First-principles data

* Ti substituting for Cu at the Σ5 (310)[001] symmetric tilt grain boundary in θ-CuAl2, 1.1 solute atoms per nm²: RPBE (remark: not checked against measurements; may include another fault beside the boundary; a lower, rearranged form isn't counted) segregation energy relative to the equivalent site in bulk CuAl2 (negative if bound), most stable site -0.34 eV